compound; symmetry; case; measured; method; remark; result
cubic strontium titanate; -; ε_[001] = -1%, uniaxial; unstrained SrTiO3 (Pm-3m): density = 5.13 g/cm³ (synthetic); PBE; -; "mass density 4.998 g/cm3; mean nearest-neighbor separation 2.126 Å; shortest Ti–X distance (X in the first shell) 1.951 Å; longest Ti–X distance (X = first-shell neighbor) 1.976 Å; avg. transverse strain εT 0.242 %"
Au3In4Sn2; P3m1; -; -; r2SCAN; -; calculated VBM–CBM gap 0.0 eV
CuSe; -; sheet; -; PBE; -; lowest zone-centre optic mode frequency (negative when imaginary) 106.6 cm-1
Pb2ZrNbO6; P4mm; -; -; PBE; -; mean density of states in a window of roughly ±0.2 eV centred on EF 0.274 states/eV per atom
tetragonal SnSi2Ge3; I-4m2; ε_biax = -1.5% in the (001) plane; -; PET-OMat-S (machine-learned potential); without LO-TO splitting; highest phonon wavenumber at q = 0 (without LO–TO splitting) 379 cm-1
orthorhombic ordered Hf0.25Zr0.75O2; C222; ε_biax = +2.25% in the (001) plane; -; HSE06; -; calculated Eg^dir 5.698 eV
orthorhombic cobalt monoboride; Pnma; uniaxially strained by +2% along [100], zero transverse strain; -; PBE; doubtful; mean density of states in a window of roughly ±0.2 eV centred on EF 0.224 states/eV per atom
orthorhombic Nd2Zn3Tl3; Pmmm; -; -; PBE; -; "lattice parameter along the a axis 4.518 Å; cell parameter along the b axis 4.716 Å; lattice constant c 9.389 Å; mass density 9.113 g/cm3; mean nearest-neighbor separation 3.214 Å; shortest Zn–X distance (X in the first shell) 3.184 Å"